Simulation summary

IrAl (Pm-3m), Si migration by the vacancy mechanism, on Al's site, paired with a vacancy of Al; RPBE on r²SCAN geometries (remark: not checked against measurements; an upper bound; activation energies built on it missed their lab check); 3D migration barrier: 2.26 eV; highest transition-state energy among the impurity hops, referenced to the ground-state impurity–vacancy complex: 1.50 eV